isolated Ni atom on a suspended pristine 1H-WSe2 monolayer, transition state for permeation through the layer
functional: r2SCAN+rVV10
d⊥ from the sheet mid-plane: 0.00 Å
Bader charge of Ni: -0.03 e
μ_Ni (Hirshfeld): 0.00 Bohr magnetons
net spin magnetization: 0 Bohr magnetons
closest Ni–W distance: 2.25 Å
closest Ni–Se distance: 2.52 Å